Computed values

clean Cu(111), S atom (in CH3S; bonded to C, and to 2 Cu of the surface; one of 2 alike) of reacted Me2S2 (split into 2 × CH3S (on Cu)), coverage 1.14 per nm² / RPBE ΔSCF on r²SCAN+rVV10 geometries (remark: its lab check passed, but had no case like this; other products may be lower) / S 2p3/2 BE (vs. E_F, one-point calibration to experiment) 161.82 eV